DFT results

When C substituting for Ga (site 1 of 3) in Ga7Te10 (R32) (1 in 14) is calculated with GGA-PBEsol, the ΔE_sub is 4.25 eV.

When a substitutional Ge impurity at the Pb site (Ge_{Pb}) (site 1 of 2) in Pb3 Se4 Sn1 (No. 31) (1 in 12) is calculated with r²SCAN, the lattice constant a is 12.32 Å, the unit cell dimension b is 6.159 Å, the length of lattice vector c is 6.162 Å, the mean distance between the dopant and its 6 nearest neighbours is 3.033 Å and the volumetric strain based on volume per atom is -0.661 %.

We ran rev-vdW-DF2 on As1 S2 Sb3 Sn4 Te8 (No. 8) and found that its mean Sb–neighbor distance (6 nearest neighbors) is 3.099 Å and its mean As–neighbor distance (6 nearest neighbors) is 2.990 Å.

We ran MACE-MPA-0 (machine-learned potential) on Mn2Au3Al (P4mm) and found that its c44 is 42.81 GPa and its Voigt-Reuss-Hill Poisson ratio ν_VRH is 0.382.

When an Ag3 Cu1(11-20) slab (No. 187) (4.2 Å film) is calculated with HSEsol, the computed bandgap energy is 0.00 eV.

We ran r²SCAN on In2 Lu6 O5 S7 (No. 1) (remark: doubtful: the cell and its end members may not have kept one structure) and found that its enthalpy of mixing ΔH_mix from the R-3 end members Lu₃InO₆ and Lu₃InS₆ is 120.6 meV atom⁻¹.

When a substitutional In impurity at the Zn site (In_{Zn}) in chalcopyrite ZnSnAs₂ (No. 122) (1 in 8) is calculated with r²SCAN, the computed gap between the highest occupied and lowest unoccupied levels is 0.000 eV.

We ran r²SCAN on a Co1 Pt1(110) slab (No. 129) (7.6 Å film) and found that its near-Fermi-level density of states (DOS, window half-width ≈ 0.2 eV) is 0.923 states/eV per atom, its spin polarization P close to the Fermi level is -53.64 % and its max. atomic spin moment m_s is 2.196 Bohr magnetons.

When Sc4Cu3AgO8 (Imm2) is calculated with r²SCAN (remark: doubtful), the m_e* is 0.76 m_e.

We ran TM on the (11-20) surface of RbMgRhCl6 (P312) (6.2 Å film) and found that its electron affinity (EA) is 5.67 eV.

We ran r²SCAN on Al1 Ba1 Ga1 O4 (No. 173) (remark: doubtful) and found that its hole effective mass (harmonic mean over directions) is 2.488 m_e.

When a Ge3 Si1 Ti1 W1(100) slab (No. 5) (6.3 Å film) is calculated with r²SCAN, the near-Fermi-level density of states (DOS, window half-width ≈ 0.2 eV) is 0.613 states/eV per atom.